Simulation summary

Q: What does r2SCAN+rVV10 give for Y4SbAs2Se [#10]?
A: The mean Bader basin volume V_Bader of Y is 15.9 Å³, the mean Bader basin volume V_Bader of Sb is 39.3 Å³, the mean Bader basin volume V_Bader of As is 33.8 Å³ and the mean Bader basin volume V_Bader of Se is 33.4 Å³.

Task: estimate the DFT (r2SCAN) result for Ni5Pt intermetallic [#123].
Answer: average interband dielectric loss factor ε″ over the 800–2500 nm band 37

Task: estimate the r2SCAN+rVV10 result for La3RuTe [Pnma].
Answer: dNN(La–Ru) 2.43 angstrom and dNN(La–Te) 3.38 angstrom

Task: estimate the DFT (r2SCAN) result for the magnesium zinc tin fluoride Mg2ZnSnF8 [#65].
Answer: modulus of rigidity 28.7 GPa, Young's modulus 78.0 GPa, Poisson's ratio 0.36, ρ_calc 4.13 g/cm^3, modulus of hydrostatic compression 90.8 GPa and AU 4.0

Task: estimate the DFT (r2SCAN) result for CrNiRh2 intermetallic [#123].
Answer: density of electronic states at εF 0.96 per eV per atom

Task: estimate the DFT (r2SCAN) result for the gold antimonide AuSb [#8].
Answer: plasma energy 6.40 eV, square root of the mean-square Fermi velocity 10.3 ×10⁵ m/s, ρ0λ product 12.9 ×10⁻¹⁶ Ω m², lowest plasma frequency ωp 5.45 eV, highest plasma frequency ωp in any direction 7.34 eV and product of bulk resistivity and mean free path (ρ0λ) along the optimal axis 10.2 ×10⁻¹⁶ Ω m²

Q: What does r2SCAN+rVV10 give for C15H13NO2 [#2]?
A: The dNN(C–H) is 1.08 angstrom, the dNN(O–N) is 1.23 angstrom and the minimum C–C interatomic distance is 1.35 angstrom.

Q: What does DFT (r2SCAN) give for the sodium thulium scandium selenide Na4TmSc3Se8 [#166]?
A: The VB1–VB2 splitting is 0.00 eV.

Q: What does hybrid DFT (HSE06) give for the bismuth manganese scandium oxide Bi4Mn3ScO12 [#5]?
A: The calculated smallest direct band-gap energy Eg,dir is 2.37 eV and the calculated Eg^SOC is 2.21 eV.

Q: What does DFT (r2SCAN) give for the magnesium nickel rhodium boride MgNiRh2B [#123]?
A: The abs(CQ) for Ni is 0.708 MHz, the position of the highest-frequency peak in the nickel NQR spectrum is 0.354 MHz, the electric field gradient Vzz at Rh is 5.64 ×10²¹ V/m², the electric field gradient asymmetry η at the rhodium nucleus is 0.78, the electric field gradient Vzz at B is 0.16 ×10²¹ V/m² and the electric field gradient asymmetry η at the boron nucleus is 0.00.

Q: What does r2SCAN+U give for the rubidium strontium chromium oxide RbSrCrO4 [#11]?
A: The ΔE_hull is 56 meV atom⁻¹ and the ρ_calc is 3.77 g/cm^3.

Task: estimate the r2SCAN+rVV10 result for In3ICl2 [I4/mmm].
Answer: dNN(In–Cl) 3.12 angstrom and dNN(In–I) 3.28 angstrom

Task: estimate the r2SCAN+rVV10 result for the vanadium sulfide VS3 [#11].
Answer: mean Bader basin volume V_Bader of V 8.9 Å³ and mean Bader basin volume V_Bader of S 20.8 Å³

Q: What does r2SCAN+rVV10 shifted to the HSE06 gap give for C7H8OS2 [Pca21]?
A: The n∞ is 1.90, the high-frequency dielectric constant is 3.61, the RI at 589 nm is 1.96, the double refraction at long wavelengths is 0.111, the Δn(589 nm) is 0.138 and the V-number is 18.

Task: estimate the r2SCAN+rVV10 result for Ba8As3PCl4 [R-3m].
Answer: ΔE_hull 1 meV atom⁻¹, atomisation energy per atom 4.26 eV/atom and ρ_calc 4.36 g/cm^3

Task: estimate the r2SCAN+U result for the chromium titanium tin oxide CrTiSnO6 [#102].
Answer: mean atomic volume 10.7 Å^3/atom

Q: What does DFT (r2SCAN) give for ZrSe [P63/mmc]?
A: The reflectance at 450 nm is 45 %, the reflectance at 550 nm is 50 %, the reflectance at 633 nm is 50 % and the reflectance at 650 nm is 51 %.

Q: What does DFT (r2SCAN) give for LaIrZn3 intermetallic [#63]?
A: The interband contribution to ε2 at 3 eV is 14 and the interband contribution to ε2 at 5 eV is 6.2.

Q: What does hybrid DFT (HSE06) give for the silver vanadium fluoride AgVF6 [#148]?
A: The calculated smallest direct band-gap energy Eg,dir is 2.21 eV and the calculated Eg^SOC is 2.16 eV.

Task: estimate the DFT (r2SCAN) result for YCu2F8 [I422].
Answer: electric field gradient Vzz at Y 2.49 ×10²¹ V/m², electric field gradient asymmetry η at the yttrium nucleus 0.00, electric field gradient Vzz at Cu -19.7 ×10²¹ V/m², electric field gradient asymmetry η at the copper nucleus 0.03, abs(CQ) for Cu 105 MHz and position of the highest-frequency peak in the copper NQR spectrum 52.3 MHz

Task: estimate the DFT (r2SCAN) result for RbAuS2O8 [#2].
Answer: bulk modulus 23 GPa

Task: estimate the DFT (r2SCAN) result for hexagonal Laves phase Ru2Gd.
Answer: bulk modulus 161 GPa

Task: estimate the r2SCAN+rVV10 result for Fr2ReI6 [Fm-3m].
Answer: electric field gradient Vzz at Fr 0.11 ×10²¹ V/m², electric field gradient asymmetry η at the francium nucleus 0.00, electric field gradient Vzz at I 49.3 ×10²¹ V/m², electric field gradient asymmetry η at the iodine nucleus 0.00, abs(CQ) for I 821 MHz and position of the highest-frequency peak in the iodine NQR spectrum 246 MHz

Task: estimate the DFT (r2SCAN) result for RuPd intermetallic [#129].
Answer: 400–700 nm absorption cross section per volume of a sphere in water in the small-particle limit 6.9 μm²/μm³ and 700–1350 nm absorption cross section per volume of a sphere in water in the small-particle limit 1.9 μm²/μm³